Within HSE06 (partly with r2SCAN force constants) + T-matrix and Boltzmann transport, O substituting for Sb in cubic aluminum antimonide (charge state -1, off-center O, free-carrier scattering neglected, defect concentration 1×10²⁰ cm⁻³) (remark: the same calculation in r2SCAN missed its lab check on dopants that give free carriers; the defect's scattering is probably a little low) is found to have a mean phonon-defect scattering rate τ⁻¹ at a frequency of 0.5 THz of 1.2 ns⁻¹, a mean phonon-defect scattering rate τ⁻¹ at a frequency of 1 THz of 50 ns⁻¹, a mean phonon-defect scattering rate τ⁻¹ at a frequency of 1.5 THz of 71 ns⁻¹, a mean phonon-defect scattering rate τ⁻¹ at a frequency of 2 THz of 69 ns⁻¹ and a mean phonon-defect scattering rate τ⁻¹ at a frequency of 3 THz of 110 ns⁻¹.
Within r2SCAN + T-matrix and Boltzmann transport, Gd on Ga's site in wurtzite GaN (P63mc) (neutral, 1e20 defects/cm³) (remark: this method missed its lab check) is found to have a mean phonon-defect scattering rate τ⁻¹ at a frequency of 1 THz of 0.32 ns⁻¹, a mean phonon-defect scattering rate τ⁻¹ at a frequency of 1.5 THz of 2.5 ns⁻¹, a mean phonon-defect scattering rate τ⁻¹ at a frequency of 2 THz of 18 ns⁻¹, a mean phonon-defect scattering rate τ⁻¹ at a frequency of 3 THz of 220 ns⁻¹, a mean phonon-defect scattering rate τ⁻¹ at a frequency of 4 THz of 60 ns⁻¹ and a mean phonon-defect scattering rate τ⁻¹ at a frequency of 6 THz of 40 ns⁻¹.
Li substituting for Sn in rutile stannic oxide (P4<sub>2</sub>/mnm) (q = -3, defect density 1×10²⁰ cm⁻³, without phonon-carrier scattering) was studied in PBEsol (partly with r2SCAN force constants) + T-matrix and Boltzmann transport (remark: the same calculation in r2SCAN missed its lab check on dopants that give free carriers; the defect's scattering is probably a little low), where its mean phonon-defect scattering rate τ⁻¹ at a frequency of 1.5 THz equals 3.6 ns⁻¹, its mean phonon-defect scattering rate τ⁻¹ at a frequency of 2 THz equals 12 ns⁻¹, its mean phonon-defect scattering rate τ⁻¹ at a frequency of 3 THz equals 78 ns⁻¹, its mean phonon-defect scattering rate τ⁻¹ at a frequency of 4 THz equals 100 ns⁻¹, its mean phonon-defect scattering rate τ⁻¹ at a frequency of 6 THz equals 150 ns⁻¹ and its mean phonon-defect scattering rate τ⁻¹ at a frequency of 8 THz equals 120 ns⁻¹.
Within PBEsol (partly with r2SCAN force constants) + T-matrix and Boltzmann transport, a substitutional Ti atom in diamond (carbon) (neutral charge state, defect density 1×10²⁰ cm⁻³) (remark: the same calculation in r2SCAN missed its lab check; from a small supercell, whose images affect the defect strongly) is found to have a mean phonon-defect scattering rate τ⁻¹ at a frequency of 4 THz of 0.98 ns⁻¹, a mean phonon-defect scattering rate τ⁻¹ at a frequency of 6 THz of 10 ns⁻¹, a mean phonon-defect scattering rate τ⁻¹ at a frequency of 8 THz of 250 ns⁻¹, a mean phonon-defect scattering rate τ⁻¹ at a frequency of 12 THz of 140 ns⁻¹, a mean phonon-defect scattering rate τ⁻¹ at a frequency of 16 THz of 150 ns⁻¹ and a mean phonon-defect scattering rate τ⁻¹ at a frequency of 24 THz of 130 ns⁻¹.
P on O's site in wurtzite ZnO (P63mc) (charge -1, no free-carrier scattering, 1e20 defects/cm³) was studied in HSE06 (partly with r2SCAN force constants) + T-matrix and Boltzmann transport (remark: the same calculation in r2SCAN missed its lab check on dopants that give free carriers; the defect's scattering is probably a little low; the change in the bonds probably reaches beyond the atoms calculated), where its mean phonon-defect scattering rate τ⁻¹ at a frequency of 1.5 THz equals 3.8 ns⁻¹, its mean phonon-defect scattering rate τ⁻¹ at a frequency of 2 THz equals 22 ns⁻¹, its mean phonon-defect scattering rate τ⁻¹ at a frequency of 3 THz equals 55 ns⁻¹ and its mean phonon-defect scattering rate τ⁻¹ at a frequency of 4 THz equals 52 ns⁻¹.
Within r2SCAN + T-matrix and Boltzmann transport, Ir substituting for C in 4H-silicon carbide (polytype 4H, cubic (k) C site, charge state +1, N<sub>def</sub> = 1E20 cm^-3, carrier scattering of phonons omitted) (remark: this method missed its lab check on dopants that give free carriers; the defect's scattering is probably a little low) is found to have a mean phonon-defect scattering rate τ⁻¹ at a frequency of 2 THz of 45 ns⁻¹, a mean phonon-defect scattering rate τ⁻¹ at a frequency of 3 THz of 800 ns⁻¹, a mean phonon-defect scattering rate τ⁻¹ at a frequency of 4 THz of 53 ns⁻¹, a mean phonon-defect scattering rate τ⁻¹ at a frequency of 6 THz of 38 ns⁻¹, a mean phonon-defect scattering rate τ⁻¹ at a frequency of 8 THz of 93 ns⁻¹ and a mean phonon-defect scattering rate τ⁻¹ at a frequency of 12 THz of 120 ns⁻¹.
Within r2SCAN + T-matrix and Boltzmann transport, Mn substituting for Si in beta-silicon nitride (q = -2, S = 5/2, without phonon–carrier scattering, n<sub>def</sub> = 1×10²⁰ cm⁻³) (remark: this method missed its lab check on dopants that give free carriers; the defect's scattering is probably a little low; leaves out scattering by the defect's spin or reorientation; this method makes the pure crystal's conductivity far too high) is found to have a mean phonon-defect scattering rate τ⁻¹ at a frequency of 2 THz of 1.9 ns⁻¹, a mean phonon-defect scattering rate τ⁻¹ at a frequency of 3 THz of 37 ns⁻¹, a mean phonon-defect scattering rate τ⁻¹ at a frequency of 4 THz of 180 ns⁻¹, a mean phonon-defect scattering rate τ⁻¹ at a frequency of 6 THz of 190 ns⁻¹, a mean phonon-defect scattering rate τ⁻¹ at a frequency of 8 THz of 190 ns⁻¹ and a mean phonon-defect scattering rate τ⁻¹ at a frequency of 12 THz of 150 ns⁻¹.
Within PBEsol (partly with r2SCAN force constants) + T-matrix and Boltzmann transport, Be substituting for Ga in rhombohedral indium gallium zinc oxide (R3m) (ordered cell, defect charge -1, defect density 1e20 cm⁻³, scattering by free carriers not included) (remark: the same calculation in r2SCAN missed its lab check on dopants that give free carriers; the defect's scattering is probably a little low; the real, disordered material conducts heat much less well) is found to have a mean phonon-defect scattering rate τ⁻¹ at a frequency of 0.5 THz of 0.026 ns⁻¹, a mean phonon-defect scattering rate τ⁻¹ at a frequency of 1 THz of 0.34 ns⁻¹, a mean phonon-defect scattering rate τ⁻¹ at a frequency of 1.5 THz of 1.9 ns⁻¹, a mean phonon-defect scattering rate τ⁻¹ at a frequency of 2 THz of 8.2 ns⁻¹, a mean phonon-defect scattering rate τ⁻¹ at a frequency of 3 THz of 44 ns⁻¹ and a mean phonon-defect scattering rate τ⁻¹ at a frequency of 4 THz of 72 ns⁻¹.
A substitutional H atom in diamond-cubic germanium (Fd-3m) (charge state -3, off-site H (interstitial–vacancy-like), free-carrier scattering neglected, defect concentration 1×10²⁰ cm⁻³) was studied in HSE06 (partly with r2SCAN force constants) + T-matrix and Boltzmann transport (remark: the same calculation in r2SCAN missed its lab check on dopants that give free carriers; rough, as its electronic state depends on the k-points; rough, as an atom is too loosely held to be harmonic), where its mean phonon-defect scattering rate τ⁻¹ at a frequency of 0.5 THz equals 0.28 ns⁻¹, its mean phonon-defect scattering rate τ⁻¹ at a frequency of 1 THz equals 5.1 ns⁻¹, its mean phonon-defect scattering rate τ⁻¹ at a frequency of 1.5 THz equals 43 ns⁻¹, its mean phonon-defect scattering rate τ⁻¹ at a frequency of 2 THz equals 140 ns⁻¹, its mean phonon-defect scattering rate τ⁻¹ at a frequency of 3 THz equals 80 ns⁻¹ and its mean phonon-defect scattering rate τ⁻¹ at a frequency of 4 THz equals 120 ns⁻¹.
Within r2SCAN + T-matrix and Boltzmann transport, Fe at an interstitial site in monoclinic gallia (q = +1, S = 3/2, without phonon–carrier scattering, n<sub>def</sub> = 1×10²⁰ cm⁻³) (remark: this method missed its lab check on dopants that give free carriers; the defect's scattering is probably a little low; leaves out scattering by the defect's spin or reorientation; the longest shear waves are probably too slow; rough, as an atom is too loosely held to be harmonic) is found to have a mean phonon-defect scattering rate τ⁻¹ at a frequency of 1 THz of 2.8 ns⁻¹.
Within HSE06 (partly with r2SCAN force constants) + T-matrix and Boltzmann transport, Sn substituting for B in zinc-blende boron phosphide (F-43m) (q = +1, defect density 1×10²⁰ cm⁻³, without phonon-carrier scattering) (remark: the same calculation in r2SCAN missed its lab check on dopants that give free carriers; from a small supercell, whose images affect the defect strongly) is found to have a mean phonon-defect scattering rate τ⁻¹ at a frequency of 1.5 THz of 0.59 ns⁻¹, a mean phonon-defect scattering rate τ⁻¹ at a frequency of 2 THz of 2.5 ns⁻¹, a mean phonon-defect scattering rate τ⁻¹ at a frequency of 3 THz of 55 ns⁻¹, a mean phonon-defect scattering rate τ⁻¹ at a frequency of 4 THz of 570 ns⁻¹, a mean phonon-defect scattering rate τ⁻¹ at a frequency of 6 THz of 60 ns⁻¹ and a mean phonon-defect scattering rate τ⁻¹ at a frequency of 8 THz of 110 ns⁻¹.
Within HSE06 (partly with r2SCAN force constants) + T-matrix and Boltzmann transport, S substituting for P in cubic gallium(III) phosphide (q = +1, defect density 1×10²⁰ cm⁻³, without phonon-carrier scattering) (remark: the same calculation in r2SCAN missed its lab check on dopants that give free carriers; the defect's scattering is probably a little low) is found to have a mean phonon-defect scattering rate τ⁻¹ at a frequency of 0.5 THz of 0.00083 ns⁻¹, a mean phonon-defect scattering rate τ⁻¹ at a frequency of 1 THz of 0.017 ns⁻¹, a mean phonon-defect scattering rate τ⁻¹ at a frequency of 1.5 THz of 0.14 ns⁻¹, a mean phonon-defect scattering rate τ⁻¹ at a frequency of 2 THz of 0.97 ns⁻¹ and a mean phonon-defect scattering rate τ⁻¹ at a frequency of 3 THz of 17 ns⁻¹.
Interstitial As in diamond cubic Si (Fd-3m) (charge +1, no free-carrier scattering, 1e20 defects/cm³) was studied in HSE06 (partly with r2SCAN force constants) + T-matrix and Boltzmann transport (remark: the same calculation in r2SCAN missed its lab check on dopants that give free carriers; from a small supercell, whose images affect the defect strongly), where its mean phonon-defect scattering rate τ⁻¹ at a frequency of 1 THz equals 0.51 ns⁻¹, its mean phonon-defect scattering rate τ⁻¹ at a frequency of 1.5 THz equals 3.9 ns⁻¹, its mean phonon-defect scattering rate τ⁻¹ at a frequency of 2 THz equals 49 ns⁻¹, its mean phonon-defect scattering rate τ⁻¹ at a frequency of 3 THz equals 270 ns⁻¹, its mean phonon-defect scattering rate τ⁻¹ at a frequency of 4 THz equals 180 ns⁻¹ and its mean phonon-defect scattering rate τ⁻¹ at a frequency of 6 THz equals 160 ns⁻¹.
Within PBEsol (partly with r2SCAN force constants) + T-matrix and Boltzmann transport, Ni at an interstitial site in c-boron nitride (neutral charge state, defect density 1×10²⁰ cm⁻³) (remark: the same calculation in r2SCAN missed its lab check; rough, as a distortion around the defect is nearly unstable) is found to have a mean phonon-defect scattering rate τ⁻¹ at a frequency of 3 THz of 470 ns⁻¹, a mean phonon-defect scattering rate τ⁻¹ at a frequency of 4 THz of 610 ns⁻¹, a mean phonon-defect scattering rate τ⁻¹ at a frequency of 6 THz of 230 ns⁻¹, a mean phonon-defect scattering rate τ⁻¹ at a frequency of 8 THz of 79 ns⁻¹, a mean phonon-defect scattering rate τ⁻¹ at a frequency of 12 THz of 220 ns⁻¹ and a mean phonon-defect scattering rate τ⁻¹ at a frequency of 16 THz of 190 ns⁻¹.
Within HSE06 (partly with r2SCAN force constants) + T-matrix and Boltzmann transport, P substituting for Hf in monoclinic hafnium dioxide (P2<sub>1</sub>/c) (charge state -1, off-center P, free-carrier scattering neglected, defect concentration 1×10²⁰ cm⁻³) (remark: the same calculation in r2SCAN missed its lab check on dopants that give free carriers; the defect's scattering is probably a little low; the host's anharmonic force constants fit less well than usual) is found to have a mean phonon-defect scattering rate τ⁻¹ at a frequency of 1.5 THz of 3.2 ns⁻¹, a mean phonon-defect scattering rate τ⁻¹ at a frequency of 2 THz of 11 ns⁻¹, a mean phonon-defect scattering rate τ⁻¹ at a frequency of 3 THz of 48 ns⁻¹, a mean phonon-defect scattering rate τ⁻¹ at a frequency of 4 THz of 79 ns⁻¹, a mean phonon-defect scattering rate τ⁻¹ at a frequency of 6 THz of 92 ns⁻¹ and a mean phonon-defect scattering rate τ⁻¹ at a frequency of 8 THz of 120 ns⁻¹.
Pt substituting for Mg in B1 magnesia (1×10^20 uncharged defects per cm³, each with 2 unpaired electrons) was studied in PBEsol (partly with r2SCAN force constants) + T-matrix and Boltzmann transport (remark: the same calculation in r2SCAN missed its lab check; leaves out scattering by the defect's spin or reorientation), where its mean phonon-defect scattering rate τ⁻¹ at a frequency of 2 THz equals 12 ns⁻¹, its mean phonon-defect scattering rate τ⁻¹ at a frequency of 3 THz equals 470 ns⁻¹, its mean phonon-defect scattering rate τ⁻¹ at a frequency of 4 THz equals 170 ns⁻¹, its mean phonon-defect scattering rate τ⁻¹ at a frequency of 6 THz equals 55 ns⁻¹, its mean phonon-defect scattering rate τ⁻¹ at a frequency of 8 THz equals 54 ns⁻¹ and its mean phonon-defect scattering rate τ⁻¹ at a frequency of 12 THz equals 120 ns⁻¹.
Within HSE06 (partly with r2SCAN force constants) + T-matrix and Boltzmann transport, a vacancy on O's site in monoclinic ZrO2 (P21/c) (threefold O site, charge +2, no free-carrier scattering, 1e20 defects/cm³) (remark: the same calculation in r2SCAN missed its lab check on dopants that give free carriers; the defect's scattering is probably a little low; the host's anharmonic force constants fit less well than usual; a lower structure may have been missed; this charge state may not be the stable one) is found to have a mean phonon-defect scattering rate τ⁻¹ at a frequency of 1.5 THz of 2.0 ns⁻¹, a mean phonon-defect scattering rate τ⁻¹ at a frequency of 2 THz of 6.8 ns⁻¹, a mean phonon-defect scattering rate τ⁻¹ at a frequency of 3 THz of 47 ns⁻¹, a mean phonon-defect scattering rate τ⁻¹ at a frequency of 4 THz of 110 ns⁻¹, a mean phonon-defect scattering rate τ⁻¹ at a frequency of 6 THz of 130 ns⁻¹ and a mean phonon-defect scattering rate τ⁻¹ at a frequency of 8 THz of 160 ns⁻¹.
Within HSE06 (partly with r2SCAN force constants) + T-matrix and Boltzmann transport, Cl substituting for As in cubic gallium(III) arsenide (q = +2, defect density 1×10²⁰ cm⁻³, without phonon-carrier scattering) (remark: the same calculation in r2SCAN missed its lab check on dopants that give free carriers; the defect's scattering is probably a little low; rough, as a distortion around the defect is nearly unstable) is found to have a mean phonon-defect scattering rate τ⁻¹ at a frequency of 0.5 THz of 0.30 ns⁻¹, a mean phonon-defect scattering rate τ⁻¹ at a frequency of 1 THz of 12 ns⁻¹, a mean phonon-defect scattering rate τ⁻¹ at a frequency of 1.5 THz of 210 ns⁻¹, a mean phonon-defect scattering rate τ⁻¹ at a frequency of 2 THz of 25 ns⁻¹, a mean phonon-defect scattering rate τ⁻¹ at a frequency of 3 THz of 77 ns⁻¹ and a mean phonon-defect scattering rate τ⁻¹ at a frequency of 4 THz of 140 ns⁻¹.
Within PBEsol (partly with r2SCAN force constants) + T-matrix and Boltzmann transport, Cr substituting for B in c-boron arsenide (1×10^20 uncharged defects per cm³, each with 3 unpaired electrons) (remark: the same calculation in r2SCAN missed its lab check; leaves out scattering by the defect's spin or reorientation; from a small supercell, whose images affect the defect strongly; rough, as an atom is too loosely held to be harmonic) is found to have a mean phonon-defect scattering rate τ⁻¹ at a frequency of 1.5 THz of 49 ns⁻¹, a mean phonon-defect scattering rate τ⁻¹ at a frequency of 2 THz of 30 ns⁻¹, a mean phonon-defect scattering rate τ⁻¹ at a frequency of 3 THz of 120 ns⁻¹, a mean phonon-defect scattering rate τ⁻¹ at a frequency of 4 THz of 150 ns⁻¹, a mean phonon-defect scattering rate τ⁻¹ at a frequency of 6 THz of 81 ns⁻¹ and a mean phonon-defect scattering rate τ⁻¹ at a frequency of 8 THz of 68 ns⁻¹.
Within r2SCAN + T-matrix and Boltzmann transport, F substituting for O in alpha-aluminium oxide (charge state -1, off-site F (interstitial–vacancy-like), free-carrier scattering neglected, defect concentration 1×10²⁰ cm⁻³) (remark: this method missed its lab check on dopants that give free carriers; the defect's scattering is probably a little low) is found to have a mean phonon-defect scattering rate τ⁻¹ at a frequency of 2 THz of 12 ns⁻¹, a mean phonon-defect scattering rate τ⁻¹ at a frequency of 3 THz of 300 ns⁻¹, a mean phonon-defect scattering rate τ⁻¹ at a frequency of 4 THz of 120 ns⁻¹, a mean phonon-defect scattering rate τ⁻¹ at a frequency of 6 THz of 170 ns⁻¹, a mean phonon-defect scattering rate τ⁻¹ at a frequency of 8 THz of 140 ns⁻¹ and a mean phonon-defect scattering rate τ⁻¹ at a frequency of 12 THz of 170 ns⁻¹.
Co substituting for Ge in zinc-blende Ge<sub>0.5</sub>Si<sub>0.5</sub> (F-43m) (ordered cell, defect charge -1, defect density 1e20 cm⁻³, scattering by free carriers not included) was studied in r2SCAN + T-matrix and Boltzmann transport (remark: this method missed its lab check on dopants that give free carriers; rough, as its electronic state depends on the k-points; the real, disordered material conducts heat much less well; rough, as its distortion may be an artifact of one k-point), where its mean phonon-defect scattering rate τ⁻¹ at a frequency of 0.5 THz equals 0.15 ns⁻¹, its mean phonon-defect scattering rate τ⁻¹ at a frequency of 1 THz equals 3.4 ns⁻¹, its mean phonon-defect scattering rate τ⁻¹ at a frequency of 1.5 THz equals 37 ns⁻¹, its mean phonon-defect scattering rate τ⁻¹ at a frequency of 2 THz equals 200 ns⁻¹, its mean phonon-defect scattering rate τ⁻¹ at a frequency of 3 THz equals 64 ns⁻¹ and its mean phonon-defect scattering rate τ⁻¹ at a frequency of 4 THz equals 65 ns⁻¹.
Te substituting for Sb in cubic gallium antimonide (q = +1, defect density 1×10²⁰ cm⁻³, without phonon-carrier scattering) was studied in HSE06 (partly with r2SCAN force constants) + T-matrix and Boltzmann transport (remark: the same calculation in r2SCAN missed its lab check on dopants that give free carriers; the defect's scattering is probably a little low), where its mean phonon-defect scattering rate τ⁻¹ at a frequency of 0.5 THz equals 0.0056 ns⁻¹, its mean phonon-defect scattering rate τ⁻¹ at a frequency of 1 THz equals 0.15 ns⁻¹, its mean phonon-defect scattering rate τ⁻¹ at a frequency of 1.5 THz equals 3.2 ns⁻¹, its mean phonon-defect scattering rate τ⁻¹ at a frequency of 2 THz equals 8.0 ns⁻¹ and its mean phonon-defect scattering rate τ⁻¹ at a frequency of 3 THz equals 2.9 ns⁻¹.
Within HSE06 (partly with r2SCAN force constants) + T-matrix and Boltzmann transport, P substituting for Al in wurtzite aluminum nitride (P6<sub>3</sub>mc) (q = +2, defect density 1×10²⁰ cm⁻³, without phonon-carrier scattering) (remark: the same calculation in r2SCAN missed its lab check on dopants that give free carriers; the defect's scattering is probably a little low) is found to have a mean phonon-defect scattering rate τ⁻¹ at a frequency of 2 THz of 0.048 ns⁻¹, a mean phonon-defect scattering rate τ⁻¹ at a frequency of 3 THz of 0.33 ns⁻¹, a mean phonon-defect scattering rate τ⁻¹ at a frequency of 4 THz of 1.3 ns⁻¹, a mean phonon-defect scattering rate τ⁻¹ at a frequency of 6 THz of 11 ns⁻¹, a mean phonon-defect scattering rate τ⁻¹ at a frequency of 8 THz of 55 ns⁻¹ and a mean phonon-defect scattering rate τ⁻¹ at a frequency of 12 THz of 66 ns⁻¹.
Zn substituting for In in bixbyite indium sesquioxide (Ia-3) (In site with C2 symmetry, charge state -1, free-carrier scattering neglected, defect concentration 1 × 10²⁰ cm⁻³) was studied in r2SCAN + T-matrix and Boltzmann transport (remark: this method missed its lab check on dopants that give free carriers; the defect's scattering is probably a little low), where its mean phonon-defect scattering rate τ⁻¹ at a frequency of 0.5 THz equals 0.017 ns⁻¹, its mean phonon-defect scattering rate τ⁻¹ at a frequency of 1 THz equals 0.26 ns⁻¹, its mean phonon-defect scattering rate τ⁻¹ at a frequency of 1.5 THz equals 1.2 ns⁻¹, its mean phonon-defect scattering rate τ⁻¹ at a frequency of 2 THz equals 3.7 ns⁻¹, its mean phonon-defect scattering rate τ⁻¹ at a frequency of 3 THz equals 12 ns⁻¹ and its mean phonon-defect scattering rate τ⁻¹ at a frequency of 4 THz equals 23 ns⁻¹.